Simulation summary

a-SiO2 with an OH site density of 4.1 sites/nm², C6H6 adsorbed, 1.45 nm² supercell; r2SCAN+rVV10 (remark: one patch of a glass that a learned potential made; the slab has a lower form); change in the cell's dipole moment on adsorption (positive if its positive end points outward) -0.01 e Å; zero-point correction to the adsorption energy 0.02 eV; harmonic entropy of adsorption (250 °C, 1 bar) -132 J/(mol K)